According to HSE06 on r2SCAN geometries, the (111) CTB in GaSb [F-43m] (rotation twin, p = 10×10²⁰ cm⁻³) (remark: not checked against measurements; the cell has little or no gap) has a fault energy of 19.1 mJ/m².

According to r2SCAN, He_i diffusion in ferroelectric orthorhombic HfO2 (path: the lowest for long-range travel along one line, charge 0) (remark: a rival form or path lies close; not checked against measurements) has a migration volume (positive if pressure raises the barrier) of 4.5 Å³, a slope of the migration barrier with tensile biaxial strain in the (001) plane of -172 meV/% and a slope of the migration barrier with tensile strain under uniaxial stress along [100] of -75 meV/%.